First-principles data

Task: estimate the ωB97M-V//ωB97X-D3(BJ) result for CrO<sub>2</sub>Cl<sub>2</sub> + HI → CrO<sub>2</sub>ClI + HCl (gas-phase protonolysis) (remark: this method missed its lab check on transition metals' reaction enthalpies).
Answer: reaction enthalpy at 298 K -9.4 kJ/mol, Gibbs energy of reaction at 100 °C and 1 bar -11.6 kJ/mol, Gibbs energy of reaction at 200 °C and 1 bar -12.0 kJ/mol, Gibbs energy of reaction at 300 °C and 1 bar -12.5 kJ/mol and Gibbs energy of reaction at 400 °C and 1 bar -13.0 kJ/mol

Q: What does ωB97M-V//ωB97X-D3(BJ) give for the vapor-phase ligand metathesis of GaH(CH<sub>3</sub>)<sub>2</sub> with BH<sub>3</sub> giving GaH<sub>2</sub>(CH<sub>3</sub>) and BH<sub>2</sub>CH<sub>3</sub> (remark: not checked against measurements)?
A: The reaction enthalpy at 298 K is -24.2 kJ/mol, the Gibbs energy of reaction at 100 °C and 1 bar is -30.8 kJ/mol, the Gibbs energy of reaction at 200 °C and 1 bar is -32.9 kJ/mol, the Gibbs energy of reaction at 300 °C and 1 bar is -35.0 kJ/mol and the Gibbs energy of reaction at 400 °C and 1 bar is -37.1 kJ/mol.

Q: What does r2SCAN-D4//ωB97X-D3(BJ) give for the reaction SnCl<sub>2</sub> + HN(CH<sub>3</sub>)<sub>2</sub> → Sn(N(CH<sub>3</sub>)<sub>2</sub>)Cl + HCl in the gas phase?
A: The reaction enthalpy at 298 K is 68.9 kJ/mol.

Task: estimate the r2SCAN-D4//ωB97X-D3(BJ) result for the vapor-phase ligand metathesis of Ir(CH<sub>3</sub>)F<sub>5</sub> with Al(CH<sub>3</sub>)<sub>3</sub> giving Ir(CH<sub>3</sub>)<sub>2</sub>F<sub>4</sub> and Al(CH<sub>3</sub>)<sub>2</sub>F (remark: not checked against measurements; strong spin-orbit coupling is left out).
Answer: reaction enthalpy at 298 K -241.9 kJ/mol

Q: What does r2SCAN-D4//ωB97X-D3(BJ) give for the gas-phase ligand exchange ReF6 + BCl3 → ReClF5 + BCl2F (remark: not checked against measurements; strong spin-orbit coupling is left out)?
A: The reaction enthalpy at 298 K is -53.5 kJ/mol.

Task: estimate the CCSD(T)//ωB97X-D3(BJ) result for the formation of PtCl(CO)₂ and GeH₃Cl from PtCl₂(CO)₂ and GeH₃ via gas-phase abstraction (remark: the same calculation in ωB97M-V missed its lab check on transition metals' reaction enthalpies; strong spin-orbit coupling is left out).
Answer: reaction enthalpy at 298 K -80.0 kJ/mol

Q: What does r2SCAN-D4//ωB97X-D3(BJ) give for the gas-phase insertion WH2Cp2 + SiF2 → WH(SiHF2)Cp2 (remark: the same calculation in ωB97M-V missed its lab check on transition metals' reaction enthalpies)?
A: The reaction enthalpy at 298 K is -202.5 kJ/mol.

Task: estimate the r2SCAN-D4//ωB97X-D3(BJ) result for the gas-phase protolysis SiHCl(CH3)2 + HCl → SiHCl2CH3 + CH4.
Answer: reaction enthalpy at 298 K -97.7 kJ/mol